crystal; symmetry; theory; remark; result
K2NpSnCl8; P2/m; r2SCAN+U; -; "electrons per atom (filled shells, K 3p) 6.0; band centre from the valence band top (filled shells, K 3p) -12.37 eV; electrons per atom (filled shells, Np 6d) 2.1; electrons per atom (filled shells, Np 5f) 3.8; band centre from the valence band top (filled shells, Np 5f) -2.05 eV; electrons per atom (filled shells, Sn 5s) 1.9"
Zr6BSb2; P-62m, #189; r²SCAN; -; volume 20.6 Å³ per atom
C6H16F4N2Si; P21; r2SCAN+rVV10; -; bulk modulus 15 GPa
CsC2AsH6Se2; C2/c, #15; r²SCAN; elastically unstable; elastic constant (C46) -3.6 GPa